First-principles data

PbHfSr2O6 [P4/mmm, No. 123] / HSE06@PBE / calculated smallest direct gap: 2.488 eV
TiSiO4 [Ima2, No. 46], at p = 3 GPa / HSE06 / calculated smallest direct gap: 5.838 eV
La2K2SiC3O12 [Pm, No. 6], +2.25% (001) biaxial strain / PBEsol / longest C–neighbour distance in the first coordination sphere: 1.310 Å / lattice strain perpendicular to the (001) planes: -3.234 %
AgLi2 [P6/mmm, No. 191] / PET-OMat-S (machine-learned potential) / elastic constant C44: 9.08 GPa / Hill-averaged Poisson ratio: 0.323 / longitudinal acoustic velocity (polycrystalline average): 3.519 km s⁻¹ / isotropic aggregate V_S: 1.798 km s⁻¹ / θ_D from the mean sound velocity: 236.6 K
GeSiO4 [I-4], +1.2% biaxial strain in the (110) plane / PBE0@PBE / calculated electronic band gap: 7.51 eV
PbGeSiO6 [P2, No. 3] / SevenNet-l3i5 (machine-learned potential) / enthalpy of formation: -1.58 eV atom⁻¹
Ti2SrSnO6 [P4mm, No. 99] / PW91 (remark: doubtful) / electron band mass: 0.71 m_e
Ta2ScYO8 [P2, No. 3], uniaxial [100] strain of +1.5%, laterally clamped / LDA (remark: doubtful) / electron band mass: 2.93 m_e